HSE predicts that the Mg_{Al} defect in alpha-alumina (R-3c, No. 167) (charge +1, spin 1, about C1 symmetry, nucleus: Mg with 6 O at 1.94 to 2.36 Å, part of the defect, 2.36 Å from the atom with the most spin) (remark: the isotropic part lacks core polarization) has an isotropic ²⁵Mg hyperfine coupling a of 1.01 MHz and an axial ²⁵Mg hyperfine coupling b (A∥ = a + 2b) of -0.30 MHz.

DD-PBE0 on HSE06 geometries gives the O_{i} defect in rocksalt magnesium oxide (charge +1, spin 1/2, about C2h symmetry, nucleus: Mg with 6 O at 1.94 to 2.17 Å, 1.95 Å from the atom with the most spin, mean of 4 alike) (remark: the isotropic part lacks core polarization) an isotropic ²⁵Mg hyperfine coupling a of 1.33 MHz and an axial ²⁵Mg hyperfine coupling b (A∥ = a + 2b) of -0.30 MHz.

PBEsol on HSE06 geometries predicts that the V_{C}-Mg_{Si} complex in 4H-silicon carbide (4H polytype, charge -1, spin 1/2, on the hexagonal site of C and the quasi-cubic site of Si, about Cs symmetry, nucleus: Mg with 3 C at 2.09 to 2.12 Å, part of the defect, 3.0 Å from the atom with the most spin) (remark: the isotropic part lacks core polarization) has an isotropic ²⁵Mg hyperfine coupling a of 0.37 MHz and an axial ²⁵Mg hyperfine coupling b (A∥ = a + 2b) of -0.20 MHz.

DD-PBE0 on HSE06 geometries predicts that the Mg_{Si} defect in alpha-quartz silica (P3221, No. 154) (charge -1, spin 1/2, about C1 symmetry, nucleus: Mg with 4 O at 1.84 to 2.01 Å, part of the defect, 2.01 Å from the atom with the most spin) (remark: HSE06, which gave the structure, may spread the hole too far; the isotropic part lacks core polarization) has an isotropic ²⁵Mg hyperfine coupling a of 2.51 MHz and an axial ²⁵Mg hyperfine coupling b (A∥ = a + 2b) of -0.28 MHz.

r2SCAN on HSE06 geometries predicts that the O_{N}-Mg_{Si} complex in β-silicon nitride (charge +1, spin 1, on the N site with 3 Si at a mean 1.74 Å, about C1 symmetry, nucleus: Mg with 3 N at 1.90 to 2.01 Å and 1 O at 1.94 Å, part of the defect, 1.97 Å from the atom with the most spin) (remark: the isotropic part lacks core polarization) has an isotropic ²⁵Mg hyperfine coupling a of 2.75 MHz and an axial ²⁵Mg hyperfine coupling b (A∥ = a + 2b) of -0.05 MHz.

PBEsol on HSE06 geometries gives the Mg_{Sn} defect in rutile tin dioxide (P42/mnm, No. 136) (charge 0, spin 1, about C2v symmetry, nucleus: Mg with 6 O at 2.01 to 2.22 Å, part of the defect, 2.22 Å from the atom with the most spin) (remark: not a gapped ground state in this method; the isotropic part lacks core polarization) an isotropic ²⁵Mg hyperfine coupling a of 1.40 MHz and an axial ²⁵Mg hyperfine coupling b (A∥ = a + 2b) of 0.06 MHz.

DD-PBE0 on HSE06 geometries predicts that the Zn_{Ga}-Mg_{Zn} complex in IGZO (P2/m, No. 10) (Ga and Zn ordered in rows, charge 0, spin 1/2, about C1 symmetry, nucleus: Mg with 5 O at 1.96 to 2.10 Å, part of the defect, 2.04 Å from the atom with the most spin) (remark: the isotropic part lacks core polarization) has an isotropic ²⁵Mg hyperfine coupling a of 2.76 MHz and an axial ²⁵Mg hyperfine coupling b (A∥ = a + 2b) of -0.26 MHz.

r2SCAN on HSE06 geometries gives the Mg_{C} defect in cubic diamond (carbon) (charge -1, spin 1/2, about C3v symmetry, nucleus: Mg with 12 C at 1.83 to 2.57 Å, part of the defect, 1.88 Å from the atom with the most spin) (remark: the isotropic part lacks core polarization) an isotropic ²⁵Mg hyperfine coupling a of 6.78 MHz and an axial ²⁵Mg hyperfine coupling b (A∥ = a + 2b) of -6.86 MHz.